According to r2SCAN, aluminum replacing gallium (Al<sub>Ga</sub>) (site 1 of 3) in Ca2 Ga4 Ir1 Pd3 (C222, orthorhombic) (1 in 12) has a density of electronic states g(E) within roughly 0.4 eV on either side of the Fermi level of 0.406 states/eV per atom.

At the v2-sregTM level, Mo3 Pt5 (Cmmm, orthorhombic) shows a density of electronic states g(E) within roughly 0.4 eV on either side of the Fermi level of 1.048 states/eV per atom.

According to r2SCAN, germanium replacing aluminum (Ge<sub>Al</sub>) in Al1 Mg6 Zn1 (P-6m2, hexagonal) (1 in 6) has a density of electronic states g(E) within roughly 0.4 eV on either side of the Fermi level of 0.346 states/eV per atom.

At the BEEF-vdW level, P4 Rh6 Yb1 (P3, trigonal) shows a density of electronic states g(E) within roughly 0.4 eV on either side of the Fermi level of 0.443 states/eV per atom.

At the r2SCAN level, a neutral nitrogen-site vacancy (v<sub>N</sub>) (next to 6 Ta) in C1 N4 Ta3 V2 (P-6m2, hexagonal) (40-atom cell) shows a density of electronic states g(E) within roughly 0.4 eV on either side of the Fermi level of 0.334 states/eV per atom.

At the SOGGA level, neutral manganese on the indium site (Mn<sub>In</sub>) in Cu4 In1 Mn1 (P6<sub>3</sub>mc, hexagonal) (36-atom cell) shows a density of electronic states g(E) within roughly 0.4 eV on either side of the Fermi level of 0.460 states/eV per atom, a spin polarization ratio near the Fermi energy of -20.42 %, a total spin magnetic moment of the cell of 28.95 Bohr magnetons and a largest on-site spin moment of 3.875 Bohr magnetons.

According to r2SCAN+rVV10, mercury replacing zinc (Hg<sub>Zn</sub>) in Au2 Ba3 P4 Zn2 (P-3m1, trigonal) (1 in 8) has a density of electronic states g(E) within roughly 0.4 eV on either side of the Fermi level of 0.142 states/eV per atom.

According to optB86b-vdW, neutral nitrogen at an interstitial site (N<sub>i</sub>) in Al5 Pd1 Y1 (P4/mmm, tetragonal) (28-atom cell) has a density of electronic states g(E) within roughly 0.4 eV on either side of the Fermi level of 0.297 states/eV per atom.

According to v2-sregTM, neutral oxygen at an interstitial site (O<sub>i</sub>) in Mo1 Pt2 (Cmcm, orthorhombic) (36-atom cell) has a density of electronic states g(E) within roughly 0.4 eV on either side of the Fermi level of 0.596 states/eV per atom.

According to SCAN, chlorine replacing boron (Cl<sub>B</sub>) in AlB2-type yttrium diboride (1 in 16) has a density of electronic states g(E) within roughly 0.4 eV on either side of the Fermi level of 0.265 states/eV per atom.

According to r2SCAN, gold replacing rhodium (Au<sub>Rh</sub>) in A15 Nb<sub>3</sub>Rh (12.5% Au) has a density of electronic states g(E) within roughly 0.4 eV on either side of the Fermi level of 0.892 states/eV per atom.

According to rev-vdW-DF2, Se4 Ti1 Zr1 (P2/m, monoclinic) has a density of electronic states g(E) within roughly 0.4 eV on either side of the Fermi level of 0.272 states/eV per atom.